Simulation summary

crystal	case	functional	remark	result
AbbA BccB AbbA BaaB-stacked 4-layer GaS	stacking notation starts at the bottom, capitals mark anions	optB86b-vdW	not checked against measurements	average electrostatic potential at the atoms of layer 2 relative to those of layer 1 (layers numbered from the bottom) -8.2 mV; average electrostatic potential at the atoms of layer 3 relative to those of layer 2 (layers numbered from the bottom) 16.0 mV; average electrostatic potential at the atoms of layer 4 relative to those of layer 3 (layers numbered from the bottom) -6.8 mV
a 6-layer stack of BN in Ab Bc Ab Ca Bc Ca stacking	sites lettered from the bottom, anions in capitals	HSE06 on r²SCAN+rVV10 geometries	not checked against measurements	average electrostatic potential at the atoms of layer 2 relative to those of layer 1 (layers numbered from the bottom) 130.7 mV; average electrostatic potential at the atoms of layer 3 relative to those of layer 2 (layers numbered from the bottom) -113.1 mV; average electrostatic potential at the atoms of layer 4 relative to those of layer 3 (layers numbered from the bottom) -118.5 mV; average electrostatic potential at the atoms of layer 5 relative to those of layer 4 (layers numbered from the bottom) -116.3 mV; average electrostatic potential at the atoms of layer 6 relative to those of layer 5 (layers numbered from the bottom) 87.3 mV
5-layer stack of H-MoTe2 in AbA BcB CaC BcB AbA stacking	stacking notation starts at the bottom, capitals mark anions	r²SCAN+rVV10	not checked against measurements	average electrostatic potential at the atoms of layer 2 relative to those of layer 1 (layers numbered from the bottom) -45.0 mV; electron transfer into layer 2 from the underlying layer 1 1.45 ×10¹² cm⁻²; average electrostatic potential at the atoms of layer 3 relative to those of layer 2 (layers numbered from the bottom) -50.2 mV; electron transfer into layer 3 from the underlying layer 2 1.57 ×10¹² cm⁻²; average electrostatic potential at the atoms of layer 4 relative to those of layer 3 (layers numbered from the bottom) 50.2 mV; electron transfer into layer 4 from the underlying layer 3 -1.57 ×10¹² cm⁻²
6-layer MoS2 stacked as AbA BcB CaC AbA CaC BcB (anion sites upper case, cation sites lower case)	stacking notation starts at the bottom, capitals mark anions	r²SCAN+rVV10	not checked against measurements	average electrostatic potential at the atoms of layer 2 relative to those of layer 1 (layers numbered from the bottom) -46.7 mV; electron transfer into layer 2 from the underlying layer 1 1.67 ×10¹² cm⁻²; average electrostatic potential at the atoms of layer 3 relative to those of layer 2 (layers numbered from the bottom) -55.9 mV; electron transfer into layer 3 from the underlying layer 2 1.76 ×10¹² cm⁻²; average electrostatic potential at the atoms of layer 4 relative to those of layer 3 (layers numbered from the bottom) -55.1 mV; electron transfer into layer 4 from the underlying layer 3 1.78 ×10¹² cm⁻²